At the PBEsol (partly with r2SCAN force constants) + T-matrix and Boltzmann transport level, Mg at the Ga position in β-gallium oxide (q = -1 defects on Ga(oct) sites at 1E20/cm³, excl. free-carrier scattering, directional avg.) (remark: the same calculation in r2SCAN missed its lab check on dopants that give free carriers; the defect's scattering is probably a little low) shows a κph at T = 200 K of 26.6 W/m·K, a κph at T = 400 K of 11.8 W/m·K and a κph at T = 600 K of 7.67 W/m·K.